| Compound | Symmetry | Case | Theory | Result | experimental value |
|---|---|---|---|---|---|
| TiO2(B) | - | +0.5% strain applied along the [001] axis | HSE06+BSE | Eb (lowest direct exciton) 0.532 eV; lowest bright exciton energy 4.033 eV; refractive index n at 589 nm with electron-hole interaction 2.453 | unstrained TiO2 (anatase, I41/amd): refractive index 2.6 (at 589 nm, single listed index); unstrained TiO2 (rutile, P42/mnm): exciton binding energy 4 meV (1.6 K, approximate, 1s exciton peak below main edge, wavelength-modulated optical absorption) |
| Zr2As | I4/mmm | on the lattice of Ti2As | HSE06 | lowest q = 0 optical phonon frequency ν_opt (minus sign if imaginary) 122.5 cm^-1 | - |
| orthorhombic Mo2VTiN2 | Imm2, No. 44 | - | r2SCAN+SOC | E_f -0.80 eV/atom | - |
| rhombohedral ZnCdMgSe3 | R3m, No. 160 | - | PBEsol | mean atomic volume 25.5 Å³/atom | - |